According to r2SCAN, TaNb2Sb3 (I41md) has a lowest zone-center optical phonon frequency (negative if imaginary) of 42.42 1/cm.
According to PBEsol, KNaZr2O6 (Cm) has a ΔHf of -2.54 eV per atom.
According to r2SCAN, ZnRh2O4 (Fd-3m) has a calculated Eg (direct) of 1.388 eV. In the lab, it shows an optical gap of 2.1 eV (absorption onset, p-type).
At the MACE-MPA-0 (machine-learned potential) level, VHf2WC4 (Pmmm) (remark: without LO-TO splitting) shows a highest optical phonon frequency at Γ of 722 1/cm.
According to HISS+SOC, B5PAs3Sb (R3m) has a calculated Eg (direct) of 2.576 eV.
According to HSE06, LaAuCdGe2 (I-4m2) has a N(E) within ~0.2 eV of EF of 0.396 states/eV per atom.
According to PBEsol+DMFT, B2 NiMn (Pm-3m) (+4.5% uniaxial strain along [001], other dimensions held) has a highest long-lived on-site d-electron moment in the paramagnetic (PM) phase of 3.707 μB and a maximum instantaneous local moment of a d shell of 3.827 μB.
According to HSE06, ordered AlSb0.6As0.4 (Cm) (remark: without LO-TO splitting) has a highest optical phonon frequency at Γ of 351 1/cm.
At the rSCAN level, NaBrF2 (P6_3/mmc) shows an electron effective mass of 0.84 m₀.
According to HSE06, Ti5Ga (Cmmm) has a lowest zone-center optical phonon frequency (negative if imaginary) of 157.7 1/cm.
According to PBEsol, Al4N2PSb (Pm) has a N(E) within ~0.2 eV of EF of 0.115 states/eV per atom, an isotropic shear modulus μ (Hill approximation) of 46.83 GPa, a Young's modulus (Voigt–Reuss–Hill average) of 122.7 GPa, a ν_VRH of 0.310, a speed of sound (longitudinal, polycrystalline) of 6.761 km s⁻¹ and a S-wave velocity of the polycrystalline material of 3.548 km s⁻¹.
At the r2SCAN level, ordered Hf0.5Ti0.5O2 (P2_1/m) shows a density ρ of 7.497 g/cm³, an average nearest-neighbour interatomic distance of 1.970 Å, a length of lattice vector a of 5.684 Å, a b-axis lattice constant of 3.374 Å, a c of 7.163 Å and a β angle of the conventional unit cell of 110.5 deg. Measurements on Hf0.5Ti0.5O2 (Pbcn) find a density of 7.21 g/cm³.
At the PBEsol level, Ca2CuZn6 (P-3m1) shows a room-temperature resistivity of 23.6 uOhm cm.
At the r²SCAN+rVV10 level, ordered Sn0.5Ge0.5Se (Cm) shows a mean atomic volume of 30.1 Å³/atom.
According to AK13, MgSnF6 (C2/m) has an average high-frequency dielectric constant of 1.815 and a static refractive index n(0) averaged over directions of 1.347.
According to r2SCAN, CuCNSe (P63mc) has a ΔHf of 0.21 eV per atom.